Within DFT (PBEsol), the (100) surface of PbCdSnTe3 (Imm2) (8.8 Å film) is found to have an E_surf of 0.35 J/m^2.
Within HSE06 hybrid DFT, a thin film exposing the (110) face of Hf₃MoRu₂ (thickness: approx. 11 Å) is found to have a theoretical energy gap of 0.00 eV.